{"formula": "RbPd2HgTl", "sg": "I-4m2", "xc": "DFT-r2SCAN", "E_f [eV per atom]": -0.13}
{"formula": "full-Heusler Rh2MnSb", "sg": "Fm-3m", "xc": "DFT-r2SCAN", "E_f [eV per atom]": -0.47}
{"formula": "Y2Mn2Fe15", "sg": "R-3m", "xc": "DFT-r2SCAN", "E_f [eV per atom]": 0.03}
{"formula": "Tl2ZnSe2", "sg": "C2/m", "case": "no spin", "xc": "r²SCAN+rVV10", "E_f [eV per atom]": -0.54}
{"formula": "RaPb4WO8", "sg": "P2/c", "xc": "DFT-r2SCAN", "E_f [eV per atom]": -1.87}
{"formula": "HoBi2O4I", "sg": "P4/mmm", "xc": "DFT-PBE", "E_f [eV per atom]": -1.91}
{"formula": "HfTaInC", "sg": "R3m", "xc": "DFT-r2SCAN", "E_f [eV per atom]": -0.61}
{"formula": "insoluble anhydrite (CaSO4)", "experiment": "formation enthalpy = -1434.1 kJ/mol (orthorhombic, 298 K)", "xc": "r²SCAN0", "E_f [eV per atom]": -2.44}
{"formula": "WOsSn", "sg": "F-43m", "xc": "DFT-r2SCAN", "E_f [eV per atom]": 0.17}
{"formula": "NaNi2TeO6", "sg": "P1", "xc": "r²SCAN+rVV10", "E_f [eV per atom]": -1.25}
{"formula": "YAl2Si2", "sg": "P4/mmm", "xc": "DFT-r2SCAN", "E_f [eV per atom]": -0.30}
{"formula": "SrCa2MoO6", "sg": "R3", "case": "nonmagnetic calculation", "xc": "DFT-r2SCAN", "E_f [eV per atom]": -2.86}
{"formula": "VF2", "sg": "Pbcn", "xc": "r²SCAN+U+rVV10", "E_f [eV per atom]": -2.99}
{"formula": "Ag12Te5S2", "sg": "P1", "xc": "DFT-PBE", "E_f [eV per atom]": -0.01}
{"formula": "CuAl2-type Ta2Ni", "xc": "DFT-PBE", "E_f [eV per atom]": -0.25}
{"formula": "Sc2Rh5BeB2", "sg": "P4/mbm", "xc": "DFT-PBE", "E_f [eV per atom]": -0.83}
{"formula": "Bi2HgF8", "sg": "C2/m", "xc": "DFT-PBEsol", "E_f [eV per atom]": -2.13}
{"formula": "SrMn2Sb2", "sg": "I4_1md", "xc": "DFT-HSE06", "E_f [eV per atom]": -0.70}
{"formula": "double perovskite Sr2CrRuO6", "sg": "Fm-3m", "xc": "r²SCAN+rVV10", "E_f [eV per atom]": -2.49}
{"formula": "Pd3PbBiS2", "sg": "R-3m", "xc": "DFT-r2SCAN", "E_f [eV per atom]": -0.42}
{"formula": "ScCrF5", "sg": "C2/c", "xc": "r²SCAN+rVV10", "E_f [eV per atom]": -3.58}
{"formula": "cubic SrF2", "sg": "Fm-3m", "experiment": "formation enthalpy = -1216.3 kJ/mol (298 K)", "xc": "DFT-HSE06", "E_f [eV per atom]": -4.08}
{"formula": "paraelectric Sn2P2S6", "xc": "r²SCAN+rVV10", "E_f [eV per atom]": -0.37}
{"formula": "half-Heusler LiMgBi", "xc": "r²SCAN+rVV10", "E_f [eV per atom]": -0.35}